Simulation summary

InAsS (P2_1/m), electron carriers | HSE06+SOC | peak thermoelectric power factor per relaxation time at 300 K 18 ×10¹⁰ W/(m K² s) | peak thermoelectric power factor per relaxation time at 600 K 61 ×10¹⁰ W/(m K² s) | peak thermoelectric power factor per relaxation time at 900 K 110 ×10¹⁰ W/(m K² s)